Calculated properties

formula & space group & case & functional & remark & result \\
\hline
Si(110), with one H on each top Si atom & - & etch step (*Si)(*SiH)SiF2 + HF(g) + H2O(g) → (*SiH)SiF3 + *SiH + H2O(g) (HF breaking the Si-Si back bond, with H2O as the proton's relay; once the site has reacted with 1 HF), 1.25 nm² cell & RPBE//r²SCAN+rVV10 & not checked against measurements & energy change on co-adsorbing the two unreacted molecules (negative means bound) -0.39 eV; overall reaction energy (isolated reactants to isolated products) -1.86 eV; energy of the adsorbed products relative to the separated reactants -1.45 eV; E$_{des}$ of the gaseous product -0.41 eV \\
lanthanum and tungsten co-doped HfO$_2$, monoclinic P21/c polymorph, 12.5% and 6.25% of cation sites respectively & - & relaxed lattice parameters and positions (zero stress), one Hf$_{26}$La$_4$W$_2$O$_{64}$ SQS, no configurational averaging & DFT-LDA & not checked against measurements; the monoclinic phase is strongly distorted & orientationally averaged ε$_∞$ 5.10 \\
amorphous Al2O3 & - & reaction Al-O + HBr → Al-Br + H-O of one molecule with one Al-O bond, mean over 3 typical bonds & PBE0-D3(BJ) on r²SCAN+rVV10 geometries & the same calculation in r2SCAN+rVV10 missed its lab check on reaction energies; a learned potential made the glass; the search is unsure in glasses with a metal; many such bonds gave no path; at some sites the attacked bond doesn't fully break & reaction energy relative to the gas-phase molecule and the pristine glass (negative = exothermic) 2.09 eV \\
near-interface O vacancy in SiO$_2$/Si(001) & - & 0.0 Å into the Si from interface 1, total charge 0, reaction: Si-Si + H2 → Si-H + H-Si & RPBE + transition-state theory with a kT/h prefactor & one path at one site in one model; the reactants have a lower arrangement; not checked against measurements & log10 of the zero-point-energy-corrected forward reaction frequency in Hz (s⁻¹) at 125 °C -3.1; log10 of the zero-point-energy-corrected forward reaction frequency in Hz (s⁻¹) at 400 °C 3.7 \\
W(110) (clean surface) & - & reaction Ru(PhEt)(Et-chd) → Ru(PhEt)* + Et-chd* (Ru(PhEt)(Et-chd) = (1-ethyl-1,4-cyclohexadiene)(ethylbenzene)ruthenium), 1.13 nm² supercell & r²SCAN+rVV10 & this method missed its lab check on barriers; crowded by its periodic images; from a constrained structure, not a true saddle; the adsorbed molecule has a nearly broken bond & activation barrier from the adsorbed state 0.82 eV \\
CHNH adsorbed on Al-terminated Al3Ti(110) & - & - & rev-vdW-DF2 & - & d(N–H) in the adsorbate 1.03 Å \\
the gas-phase dissociative electron attachment e⁻ + TeH(OMe) → TeH + OCH3⁻ & - & - & B2GP-PLYP-D3(BJ)//ωB97X-D3(BJ) & not checked against measurements & thermodynamic energy threshold E$_{thr}$ at 0 K 0.50 eV \\
amorphous InGaZnO$_4$ with 6.9 OH groups/nm² & - & surface O atom (bonded to Ga and In, and to Al of the adsorbate; 0.4 Å below the adsorbate-free surface's top heavy atom; one of 2 alike) beside the adsorbed product of the step O-H* + O-AlMe2* → (O)2AlMe* + CH4 (earlier: AlMe3 monomer binds at O-H and loses Me as CH4), at a coverage of 0.86/nm² & HSE06 ΔSCF on r²SCAN+rVV10 geometries & its lab check passed, but had no case like this; one small patch, and a learned potential made the glass; the surface is metastable, as it has a lower form; the product may have lower forms & O 1s binding energy (referenced to the vacuum level of the adsorbate-free surface, calibrated to one measured line) 535.41 eV; O 1s BE shift from the substrate signal 0.87 eV \\
C & #227 & palladium substitutional, charge state +1, 1 unpaired electron & r²SCAN + T-matrix & not checked against measurements; leaves out scattering by the defect's spin or reorientation; rough, as its spin state depends on the k-points & ν$_{res}$ for phonon scattering 4.5 THz \\
bimolecular gas-phase abstraction step CH$_3$ + MoOF$_4$ → CH$_3$F + MoOF$_3$ & - & - & CCSD(T)//ωB97X-D3(BJ) & the same calculation in ωB97M-V missed its lab check on transition metals' reaction enthalpies & heat of reaction ΔH at 298 K -28.9 kJ/mol \\
clean Ru(0001) vs. SiOCH modelled as methylated a-SiO$_2$ with 2.8 Si-CH$_3$/nm² and 1.4 OH/nm² & - & initial uptake of bis(cyclopentadienyl)ruthenium after the inhibitor (dimethylamino)trimethylsilane (100 Pa; a layer with a one-molecule gap in each cell wherever it stays, which leaves SiOCH with none), p$_{precursor}$ = 10 Pa & transition-state theory on r²SCAN+rVV10 (no better than guessing on published processes) & this method missed its lab check on sticking probabilities; first steps on ideal surfaces, not a film's selectivity; one patch of a glass that a learned potential made; the slab may have a lower form; this approach missed its lab check on selectivity; uptake on Ru(0001) may be too high; uptake on SiOCH may be too low & log10 of the ratio of the uptake rate on Ru(0001) to that on SiOCH at 150 °C 23.9; log10 of the ratio of the uptake rate on Ru(0001) to that on SiOCH at 250 °C 19.2; log10 of the ratio of the uptake rate on Ru(0001) to that on SiOCH at 350 °C 16.1 \\
bare cubic TaN(100), distorted & - & Cl atom (bonded to Ta of the surface; Cl-surface Ta 2.41 Å) of reacted Cl2 (split into 2 × Cl (on Ta)), coverage 0.65 per nm² & PBEsol ΔSCF on r²SCAN+rVV10 geometries & its lab check passed, but had no case like this; the thin slab distorts; the surface is metastable, as it has a lower form; the slab is probably too thin, so it may be 0.4 eV off; other products may be lower & E$_B$(Cl 2p3/2) (E$_F$ = 0, calibrated to one experimental line) 198.47 eV \\
amorphous SiO$_2$ with 4.1 OH/nm² & - & band of the symmetric Si-C stretch of CH3 bonded to Si (mixed with the motion of the slab's own bonds; one mode per cell) at the reacting site after the step O-H* + SiMe3(NMe2) → O-SiMe2(NMe2)* + CH4, cell area 1.5 nm² & r²SCAN+rVV10 & one small patch, and a learned potential made the glass; the product may have lower forms & mean bond distance of the stretching bonds 1.852 Å \\
gaseous SiH2=NH & - & name: silanimine & ωB97M-V//ωB97X-D3(BJ) & - & energy change of the cation on relaxation from the neutral geometry -0.73 eV \\
wurtzite Al$_{0.67}$Sc$_{0.33}$N doped with 8.33% Lu on the cation sites & - & 0 GPa, one Al$_{28}$Sc$_{16}$Lu$_4$N$_{48}$ quasirandom supercell, lowest of the unconstrained ferroelectric switching paths found, 48 formula units & r²SCAN+rVV10 & not checked against measurements & ferroelectric switching energy barrier 60.6 meV per formula unit \\
aqueous [Rh(OH)$_2$(H$_2$O)$_4$]⁺ ion & - & six-coordinate octahedral, total spin 0 & ωB97M-V/SMD//B3LYP-D4 with no outer waters & - & Wiberg index W_Rh–OH 0.58; minimum rhodium–water Wiberg bond index 0.23; largest Wiberg index between rhodium and any aqua ligand 0.34 \\
Lu + Os system (two neutral atoms in free space) & - & lowest electronic state identified & scalar-relativistic r²SCAN & - & energy gap between the two lowest electronic configurations found at 0.45 Å 0.43 eV; energy gap between the two lowest electronic configurations found at 0.5 Å 0.66 eV; energy gap between the two lowest electronic configurations found at 0.6 Å 0.20 eV; energy gap between the two lowest electronic configurations found at 0.7 Å 0.41 eV; energy gap between the two lowest electronic configurations found at 0.8 Å 0.84 eV; energy gap between the two lowest electronic configurations found at 1.8 Å 0.19 eV \\
LiB & #194 & r2SCAN-optimized geometry & HSE & the lattice has imaginary phonons at 295 K in one or more functionals & G/A (ballistic) across (0001) 0.725 ×10¹⁵ S/m²; G/A (ballistic) across (10$\bar{1}$0) 0.202 ×10¹⁵ S/m²; G/A (ballistic) across (11$\bar{2}$0) 0.205 ×10¹⁵ S/m²; G/A (ballistic) across (10$\bar{1}$1) 0.549 ×10¹⁵ S/m² \\
initial complex formed between RhCl(CO)$_2$ and N$_2$H$_4$ in the gas phase before the oxidative-addition step that yields Rh(NH$_2$)$_2$Cl(CO)$_2$ & - & singlet state & ωB97X-D3(BJ) & - & internuclear distance R(N-N) of the bond that undergoes scission 1.44 Å; Mayer bond order of the nitrogen–nitrogen bond that breaks during the reaction 1.08; Rh–N bond length (shorter bond formed by the reaction) 2.13 Å; MBO of the shorter Rh–N bond formed by the reaction 0.41; Rh–N bond length (longer bond formed by the reaction) 2.97 Å; MBO of the longer Rh–N bond formed by the reaction 0.03 \\
wurtzite AlN & - & substitutional silicon on the nitrogen site, total spin moment of 2 μB in the +3 charge state and 3 μB in the +2 charge state & DD-r²SCAN & one charge is never the lowest (negative U); the spin is unsure; one vibration describes it poorly; such values missed their lab check & Huang–Rhys S of the final charge state +3 after a vertical transition at the geometry of charge state +2 28; effective vibrational energy ħΩ of the charge +3 state along the +3/+2 configuration coordinate 55 meV; Huang–Rhys S of the final charge state +2 after a vertical transition at the geometry of charge state +3 41; effective vibrational energy ħΩ of the charge +2 state along the +3/+2 configuration coordinate 55 meV; emission bandwidth at 0 K for electron capture by a center of charge +3 0.44 eV \\
gas-phase dissociative electron attachment e⁻ + iPrNH2 → CH3CH(CH2)NH2 + H⁻ & - & parent molecule: isopropylamine & ωB97M-V//ωB97X-D3(BJ) & not checked against measurements & thermodynamic energy threshold E$_{thr}$ at 0 K 3.56 eV \\
the reaction CH* → C* + H* on Si-terminated MnP-type RhSi(011) (axes b < a < c) & - & - & r²SCAN+rVV10//rev-vdW-DF2 & not checked against measurements & ΔE$_r$ (each adsorbed species calculated separately) 0.66 eV \\
He + Ru system (two neutral atoms in free space) & - & lowest state found, E(AB) − E(A) − E(B) & scalar-relativistic CCSD(T) & not checked against measurements & pair potential V(r) at r = 0.07 Å 10363.3 eV; pair potential V(r) at r = 0.1 Å 6034.9 eV; pair potential V(r) at r = 0.125 Å 4167.8 eV; pair potential V(r) at r = 0.15 Å 3018.4 eV; pair potential V(r) at r = 0.25 Å 1148.0 eV; pair potential V(r) at r = 0.3 Å 789.2 eV \\
elementary step *Ta(N(CH$_3$)$_2$)5 → *Ta(N(CH$_3$)$_2$)4 + *N(CH$_3$)$_2$ over the Si-terminated TaSi$_2$ (10$\bar{1}$2) facet & - & - & RPBE//rev-vdW-DF2 & - & E$_{TS}$ relative to the gas-phase reactant 1.71 eV \\